PBEsol+SOC run on Co2FeSi [P4/mmm] finished: computed E_gap = 0.0 eV